| crystal | space group | case | functional | remark | result |
|---|---|---|---|---|---|
| WO$_3$ in the amorphous state | - | reaction W-O + H2 → W-H + H-O of one molecule with one W-O bond, at one 1.83 Å bond picked as typical, with the attacked W bonded to 6 O, and the leaving O to 2 W at an angle of 112° to the bond | PBE0-D3(BJ) on r²SCAN+rVV10 geometries | a learned potential made the glass; its cells are open ones, with large voids; reducing the cations instead may be far more favourable; the attacked bond doesn't fully break | theoretical gap of the cell at Γ (at the transition state) 3.45 eV; theoretical gap of the cell at Γ (in the product) 3.18 eV |
| cubic ordered AlSb$_{0.125}$As$_{0.875}$ | F$\bar{4}$3m | Mn$_\text{i}$ center, an ordered alloy | DFT-HSE06 | a lower state may be missing; a further charge may be stable; this method missed its lab check | highest stable charge 2 e; lowest stable charge 0.00 e |